DFT results

## MgLa<sub>2</sub>TiO<sub>6</sub> [C2/m], -1.2% axial strain in the [001] direction
r2SCAN results
distance from Ti to its farthest first-shell neighbor: 1.965 Å
mean ε<sub>trans</sub>: 0.357 %